Simulation summary

compound & space group & system & theory & remark & result \\
\hline
reduced-density amorphous InGaZnO4 (ρ = 5.53 g cm⁻³) & - & O atom (bonded to 1 In and 2 Ga; 2.83 Å from the defect) at interstitial H (charge -1; as H on metal; nearest metals In at 2.0 Å, In at 2.0 Å, Zn at 2.4 Å, Zn at 2.9 Å and In at 3.1 Å) & LAK on r2SCAN geometries & such values missed their lab check; a learned potential made the glass; usually not the lowest form at this charge & ¹⁷O NMR quadrupolar coupling parameter C_Q 5.30 MHz \\
wurtzite AlN co-doped with Li (8.33% of cation sites) and Hf (16.7% of cation sites) & - & zero stress, one Al36Hf8Li4N48 special quasirandom structure (SQS) & r2SCAN+rVV10 & - & crystal volume per cation-sublattice site 22.24 Å³; c/a 1.556; average internal parameter u 0.3887 \\
wurtzite GaN with Yb on 16.7% of the cation sites & - & stress-free, one quasi-random Ga40Yb8N48 cell & HSE06 on r2SCAN+rVV10 geometries & this method missed its lab check; 4f levels left out & calculated energy gap (counting any defect levels) 3.23 eV \\
amorphous Al2O3 surface with an OH density of 7.2 nm⁻² & - & reaction MoCl5 → MoCl4* + Cl* (with one of the surface's O pulled off it and onto the Mo in the product's settled form, so that the unit has no bond to the surface), slab cell with a surface area of 1.11 nm² & r2SCAN+rVV10 & this method missed its lab check on barriers; a higher saddle may lie on the way; one patch of a glass that a learned potential made; other bonds change too; the slab has a lower form & TS energy relative to separated reactants -1.76 eV \\
defect complex of an oxygen vacancy and an added nitrogen atom near the a-Al2O3/a-InGa3Zn2O8 heterointerface & - & within non-crystalline InGa3Zn2O8, 1.1 Å from interface no. 1 & HSE06 & one site in one model; not checked against measurements & binding energy of N relative to a free N atom (positive if bound), charge state 0 before and after binding 4.60 eV \\
wurtzite GaN & P63mc, hexagonal & nickel at an interstitial site, charge +2, spin 1, about C3v symmetry, nucleus: Ga with 4 N at 1.84 to 2.06 Å and 1 Ni at 2.29 Å, 2.29 Å from the atom with the most spin, mean of 3 alike & PBEsol on HSE06 geometries & - & ⁶⁹Ga quadrupolar coupling constant C_Q -51.5 MHz; net unpaired spin inside the atomic Voronoi polyhedron -0.003 electrons \\
SiH2I2 adsorbed at the bare (110) facet of NiAl & - & intact molecule, surface coverage 1.08 nm^-2 & r2SCAN+rVV10 & partly dissociated, with a bond stretched by over 18% & distortion energy of the surface on adsorption 0.59 eV; adsorbate distortion energy 3.66 eV; interaction energy between the distorted adsorbate and distorted surface -6.41 eV; ΔE_c,nl on adsorption (nonlocal dispersion term) -0.61 eV; ΔZPVE upon adsorption -0.02 eV; maximum harmonic frequency of the adsorbate 2144 1/cm \\
bond cleavage in CH3C(CH2)(CH3)NH2* yielding CH3C(CH2)2NH2* and H* on the Mo/N-terminated (001) facet of β-phase Mo2N & - & - & harmonic transition-state theory on RPBE//rev-vdW-DF2 & - & decadic logarithm of the forward rate coefficient in s⁻¹ at 200 °C 4.1; decadic logarithm of the forward rate coefficient in s⁻¹ at 300 °C 5.5; decadic logarithm of the forward rate coefficient in s⁻¹ at 400 °C 6.6; log₁₀(k_−1/s⁻¹), reverse step, per site with θ = 1 for each reacting adsorbate, T = 300 °C 4.8 \\
amorphous multicomponent oxide with In, Ga and Zn cations in a mole ratio of 3:1:2 & - & O atom (bonded to 3 In and 1 Zn at 1.96 to 2.18 Å), melt-quench model no. 6, without defects & HSE06 on r2SCAN geometries & such values missed their lab check; a learned potential made the glass & ¹⁷O NMR quadrupolar coupling parameter C_Q -0.92 MHz \\
Co5 cluster on Ru(0001) & - & unreacted on the surface & r2SCAN+rVV10 & this method missed its lab check & energy of the heaped or upright form less the flat-lying form 1.23 eV \\
amorphous Ga-Zn oxide (Ga:Zn = 1:2) & - & Zn atom (bonded to 4 O at 1.92 to 2.02 Å) (the lower in coupling of 2 such), defect-free, quenched sample 1 & HSE06 on r2SCAN geometries & such values missed their lab check; a learned potential made the glass & electric quadrupole interaction constant C_Q(⁶⁷Zn) -13.7 MHz \\
AlRh & Pm-3m, cubic & O atoms randomly occupying interstitial sites, 11.8 defects per 100 lattice sites & PBEsol & not fully relaxed & root mean square deviation (RMSD) of atomic positions from the lattice sites 0.24 Å; largest principal strain against the perfect crystal at equal volume (in any cell, uncertain by up to 2 points) 1.5 %; average CN (interstitial–Al) 2.1; average CN (interstitial–Rh) 2 \\
zinc blende ZnO with Cd on 41.7% of the cation sites & - & stress-free, one quasi-random Zn28Cd20O48 cell & r2SCAN & not checked against measurements & a lattice parameter 4.758 Å \\
Si(100)-(2×1):Cl with one Cl per dimer atom & - & reaction HfCl4 → HfCl3* + Cl* (opening one of the surface's Si-Si bonds), slab cell with a surface area of 1.18 nm² & ωB97M-V//r2SCAN+rVV10 & r2SCAN+rVV10 missed its lab check on barriers; a higher saddle may lie on the way; a lower path may exist; the saddle covers only part of the step & barrier height measured from the adsorbed state 2.17 eV; TS energy relative to separated reactants 1.78 eV \\
amorphous multicomponent oxide with In, Ga and Zn cations in a mole ratio of 2:1:2 & - & O atom (bonded to 3 In and 1 Zn; 3.80 Å from the defect) at interstitial H (charge -1; as a hydroxyl; nearest metals Ga at 2.3 Å, In at 2.4 Å, In at 2.6 Å, Zn at 2.7 Å and In at 2.9 Å) & r2SCAN & not checked against measurements; a learned potential made the glass; metals trap two of the electrons, and in HSE06 such forms are almost never as stable as charge +1; without the cell's charged background, about 0.2 eV higher per unit of positive charge; with the core hole its sign may differ & initial-state O 1s binding energy relative to the average for oxygen in the defect-free film -0.07 eV; initial-state O 1s core-level shift (CLS) from the same atom's binding energy in the pristine structure -0.12 eV \\
wurtzite AlN co-doped with Ga (16.7% of cation sites) and Lu (16.7% of cation sites) & - & zero stress, one Al32Ga8Lu8N48 special quasirandom structure (SQS) & r2SCAN & not checked against measurements & a lattice parameter 3.223 Å; cell length c 5.100 Å \\